First-principles data

Na2Li2Ba3SrH12 (space group P-4m2); DFT (PBE) (remark: doubtful); reciprocal of the direction-averaged inverse hole effective mass 0.446 m0
MoSeTe (space group R3m, #160), ultrathin sheet, 1L; PBE+D3(BJ); reciprocal of the direction-averaged inverse hole effective mass 0.876 m0
Hf$_{3}$Se$_{5}$Te (space group R3, #146), ultrathin sheet, 1L; DFT-LDA (remark: doubtful: the gap is so narrow that the bands may be inverted); reciprocal of the direction-averaged inverse hole effective mass 0.155 m0
ordered CdSe$_{0.25}$S$_{0.75}$ (space group P$\bar{4}$3m, #215); PBE+D4; reciprocal of the direction-averaged inverse hole effective mass 0.241 m0; Voigt–Reuss–Hill shear modulus 14.85 GPa; isotropic Young's modulus in the Voigt–Reuss–Hill (VRH) scheme 40.89 GPa; mixing energy relative to CdSe and CdS in the F$\bar{4}$3m structure 4.589 meV atom⁻¹; Hill-averaged Poisson ratio 0.377; longitudinal sound speed in the polycrystalline material 3.906 km/s
CdGeBr$_{2}$Cl$_{4}$, ultrathin sheet; DFT (PBEsol) (remark: doubtful); reciprocal of the direction-averaged inverse hole effective mass 4.412 m0
Cd$_{6}$SeS$_{5}$ (space group Cm, #8); DFT (PBEsol); reciprocal of the direction-averaged inverse hole effective mass 0.248 m0; Voigt–Reuss–Hill shear modulus 17.25 GPa; isotropic Young's modulus in the Voigt–Reuss–Hill (VRH) scheme 47.21 GPa; maximum zone-centre vibrational frequency of the computational cell 291.3 cm⁻¹; mixing energy relative to CdSe and CdS in the F$\bar{4}$3m structure 2.454 meV atom⁻¹; Hill-averaged Poisson ratio 0.368
Sn4Ge2HfSiO16 (space group Fmmm); mBJ; reciprocal of the direction-averaged inverse hole effective mass 2.532 m0
Ca$_{4}$Bi$_{2}$O (space group I4/mmm, #139); DFT-LDA; reciprocal of the direction-averaged inverse hole effective mass 0.181 m0
NaLaZn$_{4}$P$_{4}$ (space group P2/m, #10); DFT (PBEsol); reciprocal of the direction-averaged inverse hole effective mass 0.281 m0
GeSi$_{2}$N$_{4}$ (space group P2$_{1}$/m, #11); GFN1-xTB (tight binding); reciprocal of the direction-averaged inverse hole effective mass 2.093 m0
BiSbSe$_{2}$Te (space group R3m, #160); DFT-LDA (remark: doubtful: the gap is so narrow that the bands may be inverted); reciprocal of the direction-averaged inverse hole effective mass 0.119 m0
MoSSe (space group Imm2, #44), ultrathin sheet, 2L; SCAN; reciprocal of the direction-averaged inverse hole effective mass 1.141 m0
In2Al2BAs5 (space group Cm); PBEsol+D3(BJ); reciprocal of the direction-averaged inverse hole effective mass 0.103 m0
Ga$_{2}$Al$_{3}$P$_{2}$As$_{3}$ (space group Imm2, #44); PBE+D3(BJ); reciprocal of the direction-averaged inverse hole effective mass 0.340 m0
kieserite-type MgH$_{2}$SeO$_{5}$; DFT (PBE); reciprocal of the direction-averaged inverse hole effective mass 3.140 m0
BiPTa$_{2}$O$_{4}$S$_{4}$ (space group Cm, #8); DFT (PBE); reciprocal of the direction-averaged inverse hole effective mass 1.318 m0